1. Ag3Sb (Pmm2): r2SCAN reflectance (450 nm) 59 %, reflectance (550 nm) 65 %, reflectance (633 nm) 66 %, reflectance (650 nm) 67 %
2. TiRuRhZn (F-43m): r2SCAN reflectance (450 nm) 57 %, reflectance (550 nm) 50 %, reflectance (633 nm) 51 %, reflectance (650 nm) 52 %
3. CrFeCo2 (P4/mmm): r2SCAN reflectance (450 nm) 69 %, reflectance (550 nm) 66 %, reflectance (633 nm) 63 %, reflectance (650 nm) 63 %
4. MgPd6In (P-6m2): r2SCAN reflectance (450 nm) 56 %, reflectance (550 nm) 60 %, reflectance (633 nm) 62 %, reflectance (650 nm) 63 %